compound  system  method  remark  result
aqueous cleavage of the Hf-O bond of Hf(OH)3-OAl(OH)2(H2O) (a cluster model of doped or mixed HfO2) by HF2⁻  3 extra explicit H2O, [etchant] = 1 M, incoming ligand coordinates to the metal first  ωB97M-V/C-PCM//B3LYP-D4  this method missed its lab check; includes the metal's uptake of water; the metal may hold too few waters; forms with a further bridge, which can be much lower, were left out  relative Gibbs energy of the post-reaction complex (25 °C, separated reactants as zero) -166.7 kJ mol⁻¹
Hf,C-codoped wurtzite AlN with 2.08% of the cation sites occupied by Hf and 2.08% of the anion sites by C  σ = 0, single SQS configuration, Al47HfCN47  hybrid DFT (HSE06)  the same calculation in r2SCAN+rVV10 missed its lab check  kt² 8.5 %
amorphous indium zinc oxide with an atomic In:Zn ratio of 1:5  Zn atom (with a share of the trapped electrons; neighbours O at 1.91, 2.02 and 2.07 Å; nearest metal Zn at 2.58 Å; 1.79 Å from the defect) at an O vacancy (charge 0; the missing O was bonded to 1 In and 3 Zn; nearest metals Zn at 1.7 Å, Zn at 1.8 Å, Zn at 2.1 Å, In at 2.2 Å and Zn at 2.9 Å)  HSE06 on r2SCAN geometries  such values missed their lab check; a learned potential made the glass; it may ionize in a larger cell  ⁶⁷Zn NQCC (C_Q) -17.4 MHz; electric-field-gradient (EFG) asymmetry η 0.56
AlMe3 adsorbed on bare amorphous Al2O3  intact molecule, surface coverage 0.90 nm^-2  r2SCAN+rVV10  one small patch, and a learned potential made the glass; at best metastable, as a reacted form is lower in r2SCAN+rVV10  deformation energy of the surface 0.80 eV; adsorbate distortion energy 1.46 eV; adsorbate-surface interaction energy relative to the deformed fragments -4.87 eV; nonlocal dispersion component of E_ads -0.26 eV
Si(110)/SiO2/HfO2 stack  O atom (bonded to 2 Si at 1.64 to 1.67 Å and 1 Hf at 2.21 Å; 0.5 Å into the amorphous SiO2 from the SiO2/HfO2 interface nearest the channel's upper face) in a stack  hybrid DFT (HSE06)  one small model of the interface  ground-state O partial charge from intrinsic atomic orbitals -0.86 e
a parallel bilayer of WSi2N4 sliding from AbBcBbA BcCaCcB to AbBcBbA CaAbAaC stacking  sites lettered from the bottom, anions in capitals  r2SCAN+rVV10  not checked against measurements  monolayer 2D elastic constant C11 601.3 N/m; monolayer 2D elastic constant C12 168.4 N/m
initial adduct of HfI4 with B(OH)(OSiH3)2 in their gas-phase reaction to form Hf(OB(OSiH3)2)I3 and HI  singlet; second reactant: a molecular model of boron's hydroxyl; surface modeled: silica  PBE0-D3(BJ)//ωB97X-D3(BJ)  not checked against measurements  enthalpy at 298 K with respect to the infinitely separated reactants -50.1 kJ mol⁻¹
AlN (aluminum nitride)  interstitial Al, charge +2, spin 1/2, about C3v symmetry, nucleus: N with 4 Al at 1.87 to 1.89 Å, 5.7 Å from the atom with the most spin, mean of 3 alike  hybrid DFT (HSE06)  this charge is never the stable one; rough, as it's sensitive to the k-mesh  ¹⁴N A-tensor eigenvalue of smallest magnitude 3.72 MHz; ¹⁴N A-tensor eigenvalue of intermediate magnitude 3.74 MHz; A(¹⁴N) principal value (largest in magnitude) 4.54 MHz; core polarisation term of the ¹⁴N isotropic HFCC -0.15 MHz
GaN(11-20) surface without adsorbates  reaction In(CH3)3(g) → In(CH3)2* + CH3* (dissociative adsorption; In(CH3)2 goes to the N atom and CH3 to the Ga atom) at two bonded surface atoms (bare Ga and bare N), 1.14 nm² slab cell  HSE06-D3(BJ)//r2SCAN+rVV10  r2SCAN+rVV10 missed its lab check on barriers; a lower path may exist  activation energy with respect to the adsorbed reactant 0.33 eV; energy of the transition state above the separated reactants -1.72 eV; Ea,rev 0.58 eV
Ge:Te (Fd-3m, [Te] = 2.0×10²⁰ cm⁻³, 0.463% of Ge sites)  periodic charge-neutral doping, pristine r2SCAN lattice constants, SOC not included, using the L-valley conduction band edge  DFT (r2SCAN)  not checked against measurements; its carriers are neither clearly free nor bound  conduction band energy at the Γ point with respect to the CBM in the pristine host -0.062 eV; conduction valley shift (EΓ − Ec)_doped − (EΓ − Ec)_undoped -0.007 eV; energy above the CBM of the electron valley 0.81 of the way from the zone center to X, without doping 0.346 eV; shift in CB valley position relative to EC after doping, at 0.81 of the distance from the zone center to X -0.003 eV
a stack of MoS2, WS2 and WS2 (bottom to top) in AbA BaB CbC stacking  sites lettered from the bottom, anions in capitals, strained to a common lattice  r2SCAN+rVV10  not checked against measurements  lattice parameter 3.173 Å; biaxial strain in the MoS2 layer 0.05 %; biaxial strain in the WS2 layer -0.02 %; interlayer adhesion energy per interface 22.12 meV/Å^2; dipole potential step (upper vacuum relative to lower vacuum) 85.4 mV; vertical 2D polarization (up is positive) 0.756 pC/m
Cu_n cluster (n = 4) on Si(100)-(2×1) precovered with one OH + H pair per dimer, all OH on a single side of the dimer row  most stable structure located, not reacted with the substrate  r2SCAN+rVV10  this method missed its lab check; an atom lies within the surface; rests on an intact structure that is metastable against reacting with the surface; the flat form isn't level  formation energy per metal atom (reference: bulk metal) 1.30 eV; average binding energy per atom of the supported cluster, free-atom reference (positive = bound) 2.84 eV; energy to split into supported clusters of 2 and 2 atoms 1.05 eV